Computed values

crystal, symmetry, system, functional, remark, result
(11-20) InSiO3 surface, "P-31m, no. 162", 4.8 Å film, hybrid DFT (HSE06), -, mean nearest-neighbor separation 1.757 Å; height difference between the highest and lowest nuclei in the film 4.268 Å; separation of the closest pair of atoms 1.620 Å
MgPbSn2Te4, "P2/m, no. 10", "bismuth at the lead position (Bi(Pb)), 1 in 4", N12, -, calculated HOMO-LUMO gap 0.000 eV
(11-20) RbCrSe2 surface, "P-3m1, no. 164", 7.6 Å film, rSCAN, -, calculated band-gap energy 0.39 eV
YZr5Zn6, "Immm, no. 71", -, DFT (r2SCAN), -, ΔH_f -0.31 eV/atom
Nb3W3Mo, "Cm, no. 8", -, DFT (r2SCAN), -, a-axis lattice constant 4.546 Å; b-axis length 3.210 Å; c-axis lattice parameter 16.11 Å
(11-20) Li4ZnN2 surface, "R-3m, no. 166", 7.2 Å film, DFT (r2SCAN), -, CBM depth below vacuum 2.28 eV
BaCu2GeS3Se, "P1, no. 1", "neutral sulfur vacancy (V(S)) (site 3 of 3), 32-atom cell", LC-ωPBE+SOC, -, calculated widest DOS gap near the Fermi level E_F 6.514 eV; calculated HOMO-LUMO gap 6.514 eV
CrMnSe4, -, "neutral Se vacancy (next to 2 Cr and 1 Mn) in a sheet, 36-atom cell", hybrid DFT (HSE06), -, M_tot per cell 32.95 μB; largest local spin magnetic moment μ_spin 3.798 μB
(11-20) Al5As3Sb2 surface, "R3m, no. 160", 6.2 Å film, PET-MAD-S 1.6 (machine-learned potential), -, surface energy 0.73 J/m²
ZrPS, "C2/m, no. 12", "neutral nitrogen at an interstitial site (N(i)), 30-atom cell, from the pure elements", hybrid DFT (HSE06), doubtful: it includes the strain energy of another functional's geometry, formation energy E_f 0.31 eV
InSiS3, -, two-dimensional structure, HSEsol, -, hole effective mass (harmonic mean over directions) 2.586 m_e
GaAl6As7, "R3, no. 146", -, DFT (r2SCAN), -, a-axis lattice constant 10.62 Å; c-axis lattice parameter 9.832 Å
Ta3Ir, "Pm-3n, no. 223", "titanium at the tantalum position (Ti(Ta)), 1 in 24", PET-OMat-S (machine-learned potential), -, ΔE_sub -0.21 eV
HoAu2, "I4/mmm, no. 139", -, PBEsol+SOC, -, calculated band-gap energy 0.00 eV
La3Au3AlGa5, "Cm, no. 8", -, DFT (r2SCAN), -, ρ 8.592 g/cm^3; mean nearest-neighbor separation 2.738 Å; a-axis lattice constant 7.522 Å; b-axis length 13.05 Å; c-axis lattice parameter 6.000 Å; cell angle beta (conventional cell) 114.8 °
CaMn2C2, "Fddd, no. 70", -, DFT-PBEsol, -, mean atomic volume 11.3 Å^3/atom